DFT results

## AgBa₂Br₅ (space group #15)
r²SCAN results
volumetric mass density: 4.904 g/cc
mean nearest-neighbour distance: 3.004 angstrom
cell length a: 17.26 angstrom
length of lattice vector b: 7.400 angstrom
c-axis length: 8.346 angstrom
cell angle beta (conventional cell): 96.53 deg

## GaB₃N₃P (space group #160)
r²SCAN results
volumetric mass density: 4.174 g/cc
mean nearest-neighbour distance: 1.608 angstrom
cell length a: 2.901 angstrom
c-axis length: 28.68 angstrom
average Ga-site bond length (3 nearest neighbors): 1.866 angstrom

## LaWF6 (space group Fm-3m)
r²SCAN results
volumetric mass density: 4.327 g/cc
mean nearest-neighbour distance: 2.069 angstrom
cell length a: 8.752 angstrom
average La-site bond length (6 nearest neighbors): 2.347 angstrom

## TaSn₃Se₈ (space group #10)
r2SCAN+D3(BJ) results
volumetric mass density: 6.290 g/cc
mean nearest-neighbour distance: 2.656 angstrom
cell length a: 6.684 angstrom
length of lattice vector b: 3.756 angstrom
c-axis length: 12.29 angstrom
cell angle beta (conventional cell): 90.28 deg

## Sr₄AsSe₂I (space group #10)
HSE results
volumetric mass density: 4.463 g/cc
mean nearest-neighbour distance: 3.129 angstrom
cell length a: 7.810 angstrom
length of lattice vector b: 4.538 angstrom
c-axis length: 7.872 angstrom
cell angle beta (conventional cell): 108.7 deg

## Mg₄ZnCd₃Al₄ (space group #215)
r²SCAN results
volumetric mass density: 3.901 g/cc
mean nearest-neighbour distance: 2.689 angstrom
cell length a: 6.372 angstrom
average Al-site bond length (10 nearest neighbors): 3.016 angstrom

## Cs₂NaIrCl₆ (space group #225), ε_[110] = +0.8%, uniaxial
r²SCAN results
volumetric mass density: 4.184 g/cc
mean nearest-neighbour distance: 2.666 angstrom
minimum distance from Cs to its nearest neighbors: 3.644 angstrom
maximum first-shell Cs–neighbour separation r_max: 3.681 angstrom
mean transverse strain ε_trans: -0.208 %

## MnIn₁₂ (space group #204)
GGA-PBEsol results
volumetric mass density: 7.612 g/cc
mean nearest-neighbour distance: 3.067 angstrom
cell length a: 8.551 angstrom
average In-site bond length (11 nearest neighbors): 3.194 angstrom

## Ga2AlN2Sb (space group Cm)
r²SCAN results
volumetric mass density: 5.783 g/cc
mean nearest-neighbour distance: 2.078 angstrom
mean bond length at the Sb site for 4-fold coordination: 2.683 angstrom

## Na₂ZnGeSeS₃ (space group #8)
r²SCAN results
volumetric mass density: 3.369 g/cc
mean nearest-neighbour distance: 2.401 angstrom
cell length a: 7.417 angstrom
length of lattice vector b: 7.508 angstrom
c-axis length: 6.660 angstrom
cell angle beta (conventional cell): 107.3 deg

## Pt₂CuAg₅ (space group #139)
r²SCAN results
volumetric mass density: 12.89 g/cc
mean nearest-neighbour distance: 2.804 angstrom
cell length a: 5.607 angstrom
c-axis length: 8.139 angstrom
mean bond length at the Cu site for 12-fold coordination: 2.828 angstrom
mean bond length at the Ag site for 12-fold coordination: 2.828 angstrom

## Ag₅Sn (space group #155)
r²SCAN results
volumetric mass density: 9.987 g/cc
mean nearest-neighbour distance: 2.941 angstrom
cell length a: 5.114 angstrom
c-axis length: 14.49 angstrom
mean bond length at the Ag site for 12-fold coordination: 2.954 angstrom